First-principles data

Within r2SCAN, A15 Ti3Pt (remark: the magnetic order is undecided) is found to have a net moment of 0.12 μB/atom.
Within Boltzmann equation in the hybrid HSE06+D3, AsN9 in P21/c, No. 14 is found to have a mean width of the phonons, as a share of their frequency, at 300 K by the Boltzmann equation in HSE06 of 56.50 %.
Sn4As3 in R-3m was studied in r2SCAN, where its spin polarisation of the current, negative for the minority spin equals 0.00 %, its lowest plasma frequency of any direction equals 3.77 eV, its highest plasma frequency of any direction equals 5.40 eV, its resistivity times mean free path equals 19.5 10⁻¹⁶ Ω m², its resistivity times mean free path, along the best axis equals 16.6 10⁻¹⁶ Ω m² and its resistivity times mean free path, along the worst axis equals 29.6 10⁻¹⁶ Ω m².
Within r2SCAN, the (001) surface of Cs4Rb2O in P21/m, No. 11 (remark: perhaps lowered by a distortion) is found to have a surface energy of 0.07 J/m2.
Within r2SCAN+rVV10, Sc4Ru3Ga in R-3m is found to have an energy of formation of -0.65 eV/atom.
CaNb2O6 in Cmcm, No. 63 was studied in HSE06, where its calculated least direct gap equals 3.33 eV, its density equals 4.61 g/cm³ and its energy above competing phases equals 80 meV/atom. Experiment gives CaNb2O6 (fersmite, Pbcn) a density of 4.79 g/cm³ (natural mineral, about 6 wt% rare-earth oxides and 2 wt% TiO2).
Within r2SCAN+rVV10, Rb2BaO2 in P21/c is found to have a shear modulus of 10 GPa and a Young's modulus of 26 GPa.
Within Boltzmann equation in r2SCAN, InAlO2 in R-3m, No. 166 is found to have a share of the lattice thermal conductivity that is tunnelling between modes at 300 K by the Boltzmann equation in r2SCAN of 0.40 % and a mean width of the phonons, as a share of their frequency, at 300 K by the Boltzmann equation in r2SCAN of 0.97 %.
Within r2SCAN, SrCoRuO5 in C2/c is found to have a volume of 12.8 Å³/atom.
Within HSE06, NaGeTaO5 in C2/c, No. 15 is found to have a calculated band gap of 5.13 eV.
Within r2SCAN+rVV10, MgCd3Te4 in Amm2, No. 38 is found to have a bulk modulus of 42 GPa.
Al4B6O15 in R3, No. 146 was studied in r2SCAN+rVV10, where its density equals 2.83 g/cm³, its energy above competing phases equals 11 meV/atom and its cohesive energy equals 6.71 eV/atom.
Within r2SCAN, ZnBeS2 in R3m, No. 160 is found to have a net moment of 0.00 μB/atom.
LaAgO2 in R-3m, No. 166 was studied in r2SCAN, where its calculated band gap equals 3.31 eV.
InAsSe3 in Cmc21, No. 36 was studied in r2SCAN+rVV10, where its energy of formation equals -0.40 eV/atom.
InGa2Sb3 in Cc was studied in r2SCAN with independent particles and HSE06's gap, where its spread of the onset of absorption between polarisations equals 0.01 eV, its electronic permittivity by independent particles equals 13.10, its limiting solar efficiency of a film 500 nm thick equals 26.7 % and its absorption coefficient at 589 nm equals 15.36 per μm.
Zn2CoTa2O8 in C2/c, No. 15 was studied in r2SCAN, where its shear modulus equals 55 GPa and its Young's modulus equals 146 GPa.
Within r2SCAN, Zr3TlN in Pm-3m is found to have a width of the hyperbolic range of photon energy of 0.00 eV, a chroma C* of 7, a lightness L* of 79, a redness a* of -3, a yellowness b* of -6 and a least plasma energy over polarisations of 2.43 eV.
Within r2SCAN, Zr4CN3 in C2/m, No. 12 is found to have a bulk modulus of 254 GPa.
Within the Boltzmann equation for a metal (on r2SCAN's electron-phonon coupling, with PBEsol's spin-orbit correction), Ni5Zn2Sn in Cmmm, No. 65 (spin-orbit: if heavy) is found to have a phonon-limited resistivity at 300 K in r2SCAN, with any correction for spin-orbit coupling of 12.50 μΩ cm, a phonon-limited resistivity at 300 K along the best direction in r2SCAN, with any correction for spin-orbit coupling of 10.12 μΩ cm, a ratio of the highest to the lowest resistivity by direction in r2SCAN, with any correction for spin-orbit coupling of 2.17, a mean free path of electrons at 300 K in r2SCAN, with any correction for spin-orbit coupling of 18.4 nm, a Drude lifetime of the electrons at 300 K of 38.6 fs and a resistivity at 300 K of a square wire 8 nm wide in r2SCAN, with any correction for spin-orbit coupling of 30.6 μΩ cm.
ThNiAg in Cmcm, No. 63 was studied in r2SCAN, with independent particles, where its film's extinction coefficient k at 193 nm equals 1.92 and its film's refractive index n at 193 nm equals 1.28.
Within r2SCAN+rVV10, YScZn in P4/nmm, No. 129 is found to have a largest atomic moment of 0.34 μB, a magnetisation of 0.07 T, a size of the spin polarisation at Fermi level of 7 % and a lead of parallel spins over the best other order of 5 meV per magnetic atom.
Within r2SCAN, Hf2HgN in P63/mmc, No. 194 is found to have a net moment of 0.00 μB/atom.
Within AMSET, without screening, in r2SCAN with spin-orbit coupling, Al2GeS in I-42d, No. 122 (temperature: 600, carriers: holes, doping: 19) is found to have a mobility of holes at 600 K by AMSET of 17 cm²/(V s), a Seebeck coefficient with 10¹⁹ holes per cm³ at 600 K by AMSET of 529 μV/K and a peak power factor with holes at 600 K by AMSET of 34.7 μW/(cm K²).